the reaction NH3* + O* → NH2* + OH* on Ru(0001) precovered with 7.9 O per nm², 1.02 nm² cell
functional: harmonic transition-state theory on rev-vdW-DF2
remark: this method missed its lab check on clean surfaces' barriers; no saddle was found on the path
log10 of the reverse reaction rate per site in s⁻¹ at unit coverages and 300 °C: 10.5

gas-phase dissociative ionization e⁻ + CF2=CFCH=CH2 → CH2CHCFCF + F⁺ + 2 e⁻, parent molecule: 1,1,2-trifluoro-1,3-butadiene
functional: ωB97M-V//ωB97X-D3(BJ)
thermochemical threshold at 0 K: 22.99 eV

Si(100)-(2×1), with one H on each dimer atom, C atom (in CH3; bonded to 3 H, and to Si of the surface) of reacted GaMe3 (split into C2H6Ga (on Si) and CH3 (on Si)), coverage 0.85 per nm²
functional: HSE06 ΔSCF on r2SCAN+rVV10 geometries
remark: not checked against measurements; other products may be lower
C 1s core-electron binding energy shift (ΔCEBE) from C attached to 3 H and one Ga in gaseous Me3Ga: -0.49 eV

Mo(110) surface with a 1/2 ML (2×1) oxygen overlayer in threefold sites, C atom (bonded to 3 H and S) of intact adsorbed MeSH, 0.89 nm⁻² coverage
functional: r2SCAN on r2SCAN+rVV10 geometries
remark: at best metastable, as a reacted form is lower
atoms-in-molecules (AIM) charge on C in the ground state: -0.14 e
final-state Bader charge of C, including the core-hole charge: -1.13 e
extra electrons in the adsorbate's Bader volumes with the core hole relative to the ground state (overestimate of charge transfer): 0.56